According to r²SCAN, Hf6In2N in P-3m1 has a rigidity modulus of 59 GPa and a Young's modulus E of 154 GPa. At the r²SCAN level, CaSmAlO4 in I4mm shows a rigidity modulus of 109 GPa and a Young's modulus E of 273 GPa. According to r²SCAN, ZrNi2Zn3 in Imm2 has a rigidity modulus of 62 GPa and a Young's modulus E of 164 GPa. According to r2SCAN+rVV10, Ag2HgSiTeS3 in Cm has a rigidity modulus of 15 GPa and a Young's modulus E of 42 GPa. At the r²SCAN level, Ca2La2MgTi3O12 in P1 shows a rigidity modulus of 92 GPa and a Young's modulus E of 231 GPa. At the r²SCAN level, V6O13 in C2/m shows a rigidity modulus of 74 GPa and a Young's modulus E of 197 GPa. According to r²SCAN, Y3Au7Ga4 in C2/m has a rigidity modulus of 31 GPa and a Young's modulus E of 85 GPa. At the r²SCAN level, hexagonal perovskite Ba3MgSb2O9 shows a rigidity modulus of 58 GPa and a Young's modulus E of 147 GPa. According to r²SCAN, YBi3O6 in R-3 has a rigidity modulus of 33 GPa and a Young's modulus E of 82 GPa. At the r²SCAN level, In5Se8 in P-42m shows a rigidity modulus of 10 GPa and a Young's modulus E of 25 GPa. According to r²SCAN, Sc4FeAl3 in Im-3m has a rigidity modulus of 55 GPa and a Young's modulus E of 134 GPa. At the r²SCAN level, Ti8ON4 in P-4m2 shows a rigidity modulus of 88 GPa and a Young's modulus E of 232 GPa. According to r2SCAN+rVV10, CsTl4Sb2 in R-3m has a rigidity modulus of 4 GPa and a Young's modulus E of 11 GPa. According to r2SCAN+D4, NbTe5 in Cmcm has a rigidity modulus of 9 GPa and a Young's modulus E of 23 GPa. At the r²SCAN level, MgCd2ZnTe4 in I-42m shows a rigidity modulus of 16 GPa and a Young's modulus E of 42 GPa. At the r²SCAN level, NaB6 in Pm-3m shows a rigidity modulus of 88 GPa and a Young's modulus E of 218 GPa.